Crystal & System & Method & Remark & N 1s core-electron binding energy (CEBE) from the adsorbate-free substrate's vacuum level on a scale anchored to one measured line [eV] & N 1s core-level shift with respect to the substrate line [eV] \\
\hline
β-Si₃N₄(0001) surface with 6.0 NH₂ and 6.0 NH groups per nm² & surface N atom (bonded to H and Si, and to Hf of the adsorbate; level with the adsorbate-free surface's top heavy atom) beside the adsorbed product of the step N-H* + N-HfCl3* → (N)2HfCl2* + HCl (earlier: HfCl4 binds at N-H and loses Cl as HCl), coverage 0.67 per nm² & HSE06 ΔSCF on r2SCAN+rVV10 geometries & its lab check passed, but had no case like this; the product may have lower forms & 400.82 & 0.39 \\